DFT results

Compound, Symmetry, Theory, Colour CIELAB (L*), Colour CIELAB (a*), Colour CIELAB (b*), Colour CIELAB (C*)
orthorhombic NiMgSi₃, "Cmmm, orthorhombic", r²SCAN, 75, 1, -2, 2
HfPtCu, Cmcm, r²SCAN, 73, 4, 8, 9
tetragonal Zn₃Ru, "I4/mmm, tetragonal", r²SCAN, 73, 1, 4, 4
PdCu5Zn4, C2/m, r²SCAN, 85, 6, 13, 15
cubic SnRhCoZr, "F-43m, cubic", r²SCAN, 78, -4, 7, 8
hexagonal MnMgB₄, "P6/mmm, hexagonal", r²SCAN, 70, -4, -5, 6
fcc niobium dihydride, -, r²SCAN, 74, 2, -6, 6
rhombohedral W₃Ta, "R-3m, rhombohedral", r²SCAN, 79, 3, 2, 3
Co2MnAl, P4/mmm, r²SCAN, 74, 3, -4, 4
TiRuAl, Cmcm, r²SCAN, 76, -2, 1, 2
tetragonal PtRhNi₂, "I-4m2, tetragonal", r²SCAN, 88, -1, 5, 5
rhombohedral Ti₂PS, "R3m, rhombohedral", r²SCAN, 75, 3, 15, 16
cubic InAgRhY, "F-43m, cubic", r²SCAN, 74, 3, 5, 6
tetragonal NiNbSrAs₂, "I-4m2, tetragonal", r²SCAN, 72, -4, 6, 7
tetragonal AlGa₂CuLa, "I-4m2, tetragonal", r²SCAN, 79, -2, 2, 3
rhombohedral In₃ZnPd₃, "R-3m, rhombohedral", r²SCAN, 77, 14, 6, 15
orthorhombic Bi₄In₄Ba₃, "Immm, orthorhombic", r2SCAN+rVV10, 77, 2, -5, 5
monoclinic CuHf₂Si, "P2₁/m, monoclinic", r²SCAN, 73, 0.00, 11, 11
rhombohedral Pt₈PdCa₃, "R3m, rhombohedral", r²SCAN, 83, -2, 6, 6
rhombohedral Sc₈SiTe₄Se₃, "R-3m, rhombohedral", r²SCAN, 63, -2, 9, 9
tetragonal Zr₅Hf₄, "I4/mmm, tetragonal", r²SCAN, 78, 2, 4, 4
tetragonal TiZr₂HfN, "P4/mmm, tetragonal", r²SCAN, 75, 1, 3, 3
monoclinic VTaS, "P2₁/c, monoclinic", r²SCAN, 79, -1, 0.00, 1
CuAg4Au4, I4/mmm, r²SCAN, 90, 2, 26, 26